{"formula": "BaTi11O20", "sg": "P-1", "xc": "r2SCAN+U", "field gradient Vzz (Ba) [×10²¹ V/m²]": -6.19, "field gradient's asymmetry (Ba)": 0.73, "quadrupole coupling size (Ba) [MHz]": 35.3, "highest NQR line (Ba) [MHz]": 19.2}